DFT results

Within hybrid DFT (HSE06), Bi3 Lu1 O6 (space group R-3) is found to have an E_f of -1.69 eV per atom.
Within DFT (r2SCAN), In2 O5 Si1 (space group I41/amd) is found to have an E_f of -2.24 eV per atom.
CoGe2 (space group Fm-3m) was studied in DFT (r2SCAN), where its E_f equals -0.01 eV per atom.
S1 Se2 Zn3 (space group Cc) was studied in DFT (r2SCAN), where its E_f equals -0.89 eV per atom.
YBiCr2O8 (space group F222) was studied in r²SCAN+U, where its E_f equals -2.21 eV per atom.
Cu1 In2 P1 S2 (space group I-4m2) was studied in DFT (r2SCAN), where its E_f equals -0.54 eV per atom.
Within r²SCAN+rVV10, Ag2 Se1 (space group Pnma) is found to have an E_f of -0.11 eV per atom. Experimentally, Ag2 Se1 (P212121) has a formation enthalpy of -9 kcal/mol (298 K).
MgHf4N5 (space group I4/m) was studied in DFT (r2SCAN), where its E_f equals -1.86 eV per atom.
Within DFT (r2SCAN), Gd2Co7-type Pr2Ni7 is found to have an E_f of -0.24 eV per atom.
Within DFT (r2SCAN), Al2 B1 La1 Ru2 (space group P4/mmm) is found to have an E_f of -0.68 eV per atom.
ScZn2Ge (space group P4/mmm) was studied in DFT (r2SCAN), where its E_f equals -0.44 eV per atom.
C2 Lu1 Ta1 (space group R-3m) was studied in DFT (PBEsol), where its E_f equals -0.68 eV per atom.
Within hybrid DFT (HSE06), Ba8 O24 Sb4 Zr3 (space group I4/mmm) is found to have an E_f of -2.67 eV per atom.
Within DFT (r2SCAN), Al1 Eu1 Gd1 O4 (space group I4mm) is found to have an E_f of -3.42 eV per atom.
Within r²SCAN+D4, Ge2SiSb3 (space group C2/m) is found to have an E_f of 0.07 eV per atom.
Within r²SCAN+rVV10, Bi2 Mg1 Nb2 O9 (space group I4/mmm) is found to have an E_f of -2.27 eV per atom.
Br4 Cl3 Nb3 S1 (space group P3m1) was studied in r²SCAN+rVV10, where its E_f equals -1.40 eV per atom.
Within DFT (r2SCAN), Ba2 Cu1 Sn3 (space group Fmmm) is found to have an E_f of -0.63 eV per atom.
1T-TaSe2 was studied in r²SCAN+rVV10, where its E_f equals -0.91 eV per atom.
P1 S2 (space group P21) was studied in r²SCAN+rVV10, where its E_f equals -0.12 eV per atom.
Within DFT (r2SCAN), Be2 Co1 (space group I4/mmm) is found to have an E_f of -0.19 eV per atom.
Within DFT (r2SCAN), Ge2 Hf2 Ta1 (space group P4/mbm) is found to have an E_f of -0.70 eV per atom.
Ta2O5 (space group C2) was studied in DFT (r2SCAN), where its E_f equals -2.68 eV per atom. Experimentally, Ta2O5 (phase not stated) has a formation enthalpy of -2091.6 kJ/mol, or -3.0969 eV/atom (298 K).
Ag2ZnSiTe3S (space group Cm) was studied in hybrid DFT (HSE06), where its E_f equals -0.32 eV per atom.